Simulation summary

| Formula | Space group | Case | Method | Result |
|---|---|---|---|---|
| chalcopyrite CuAlS2 | I-42d | +2% biaxial strain in the (110) plane, other dimensions held | DFT (r2SCAN) | median energy of the optical transitions 6.721 eV; energy relative to the unstrained cell 8.706 meV/atom; mean in-plane stress, positive in tension 3.821 GPa |
| Ga₆InP₄Sb₃ | Cm | uniaxial strain ∥ [010]: +1.5% | r²SCAN+D4 | median energy of the optical transitions 3.791 eV |
| InSeCl (indium selenide chloride) | Pmmn | - | HSE06+BSE | median energy of the optical transitions 5.100 eV |
| chalcopyrite magnesium silicon arsenide | - | - | HLE17 | median energy of the optical transitions 4.677 eV |
| AuS₂Cl | C222₁ | +1% [100] uniaxial strain, lateral dimensions fixed | rev-vdW-DF2 | median energy of the optical transitions 2.169 eV; energy relative to the unstrained cell 0.655 meV/atom; uniaxial stress, positive in tension 1.026 GPa |
| WV₂O₈ | P1 | - | DFT (r2SCAN) | median energy of the optical transitions 5.296 eV |
| WSBr₄ (tungsten thiotetrabromide) | P-1 | - | r²SCAN+rVV10 | median energy of the optical transitions 3.851 eV |
| LiAgBa₂Te₂F₂ | P-4m2 | - | DFT (PBEsol) | median energy of the optical transitions 4.783 eV |